First-principles data

Calculations on orthorhombic Y4SbS2 [Cmcm] with DFT-r2SCAN yield a modulus of rigidity (G) of 41.6 GPa, a modulus of elasticity of 107 GPa, a Poisson coefficient of 0.28, a calculated density of 5.18 g/cm³, a bulk modulus (K) of 81.2 GPa and a universal anisotropic index of 0.55.